Within PBEsol, Mg incorporated on the Bi sublattice (site 2 of 4) in SrLa2Bi9 [#123] (1 out of 18) is found to have a substitutional energy of 0.0 eV. Within r2SCAN, Ti incorporated on the Cr sublattice in MgCr2Te4 [#141] (1 out of 8) (remark: doubtful: it includes the strain energy of another functional's geometry) is found to have a substitutional energy of -0.8 eV.